DFT results

Compound  Space group  Case  Theory  Remark  Surface energy per unit area [J m-2]
W3GeSi5(1 1 0)  I4mm, No. 107  slab thickness = 6.8 Å  r2SCAN+SOC  doubtful: it includes the strain energy of another functional's geometry  2.26